At the DFT (PBEsol) level, SrIr2O6 (space group P-31m) shows a DOS within ~0.4 eV of EF of 0.719 states/eV per atom, a spin polarization around the Fermi energy of 1.92 % and a highest spin moment of any atom of 0.277 Bohr magnetons.
According to r2SCAN meta-GGA, dicobalt germanide (space group Pnma) has a DOS within ~0.4 eV of EF of 0.770 states/eV per atom, a spin polarization around the Fermi energy of -44.24 % and a highest spin moment of any atom of 1.199 Bohr magnetons.
According to DFT (PBEsol), U2Sb2BiAs (space group P-4m2) has a DOS within ~0.4 eV of EF of 2.158 states/eV per atom, a spin polarization around the Fermi energy of 74.98 %, a highest spin moment of any atom of 1.715 Bohr magnetons and an energy of mixing ΔE_mix (reference states: USbBi and USbAs, both in space group P4/nmm) of 18.71 meV per atom.
At the r2SCAN meta-GGA level, Se substituting for Te in Sc6RuTe2 (space group P31m) (1 in 6) shows a DOS within ~0.4 eV of EF of 0.865 states/eV per atom.
According to HSE06 hybrid DFT, an I_Te center in MgPtTe (space group F-43m) (1 in 8) has a DOS within ~0.4 eV of EF of 0.145 states/eV per atom.
At the SOGGA level, ordered Hf3Co2Si1.5Ge1.5 (space group Amm2) shows a DOS within ~0.4 eV of EF of 0.729 states/eV per atom and an energy of mixing ΔE_mix (reference states: Hf3Co2Si3 and Hf3Co2Ge3, both in space group Cmcm) of 2.193 meV per atom.
According to mBEEF, Ba2MgIrO6 (space group Fm-3m) (remark: not the ground state) has a DOS within ~0.4 eV of EF of 0.246 states/eV per atom, a spin polarization around the Fermi energy of 56.19 % and a highest spin moment of any atom of 1.450 Bohr magnetons.
According to DFT (PBEsol), an Ag_Ni center in CuAl2-type Ta2Ni (1 in 8) has a DOS within ~0.4 eV of EF of 0.908 states/eV per atom.